{"compound": "PbPtO4", "space_group": "I4_1md", "method": "DFT (LDA)", "volume per atom [Å³/atom]": 12}
{"compound": "VPt", "space_group": "P4/mmm", "system": "(001)-plane biaxial strain: -2%", "method": "DFT (LDA)", "calculated energy band gap [eV]": 0.0}